With GGA-PBEsol, we obtain for the (0 1 0) surface of Al$_{5}$Co$_{6}$Nb (Cmmm) (d$_{slab}$ = 6.1 Å) a surface energy σ of 2.18 J/m².